We ran r2SCAN on the (105) surface plane of Ac3GeS2 (Immm, orthorhombic) and found that its surface energy per unit area is 0.7 J/m².

When the (0001) surface plane of LaMg3Sb3 (R-3, rhombohedral) is calculated with r²SCAN+rVV10, the surface energy per unit area is 0.8 J/m².

When the (001) surface plane of Tb5Ag2Sb (Pna2_1, orthorhombic) is calculated with r²SCAN+rVV10, the surface energy per unit area is 1.2 J/m².

When the (30-1) surface of BeS (P21) is calculated with r2SCAN, the surface energy per unit area is 0.6 J/m².

We ran r2SCAN on the (0001) surface plane of Sr3Pt2 (R-3, rhombohedral) and found that its surface energy per unit area is 0.6 J/m².

We ran PBEsol on the (102) surface plane of ReCoB4 (Pmma, orthorhombic) (spin polarization neglected) and found that its surface energy per unit area is 2.8 J/m².

When the (011) surface plane of CsAuTe (Pmma, orthorhombic) is calculated with r2SCAN, the surface energy per unit area is 0.2 J/m².

When the (101) surface plane of Be2NiAl2GeO8 (P2_1/c, monoclinic) is calculated with r²SCAN+U, the surface energy per unit area is 1.9 J/m².

We ran r²SCAN+rVV10 on the (112) surface plane of Pt2ZnAl (I4/mmm, tetragonal) and found that its surface energy per unit area is 1.6 J/m².

When the (0001) surface plane of RbBa2Pt8 (R3m, rhombohedral) (same facet, different termination) is calculated with r2SCAN, the surface energy per unit area is 0.8 J/m².

When the (100) surface of MnSc2O4 (Fd-3m) is calculated with r²SCAN+U, the surface energy per unit area is 1.3 J/m².

We ran r2SCAN on the (100) surface of Mn7Al17O32 (P-43m) and found that its surface energy per unit area is 1.1 J/m².

We ran r2SCAN on the (201) surface of LaCeN3 (Cmcm) and found that its surface energy per unit area is 1.0 J/m².

When the (102) surface plane of Be2GeSiN4 (I-42m, tetragonal) is calculated with r2SCAN, the surface energy per unit area is 2.5 J/m².

When the (211) surface plane of V3Re4Al (I4/mmm, tetragonal) is calculated with r2SCAN, the surface energy per unit area is 3.4 J/m².

When the (10-10) surface plane of 2H-BaNiO3 (spin polarization neglected) is calculated with r²SCAN+U, the surface energy per unit area is 0.7 J/m².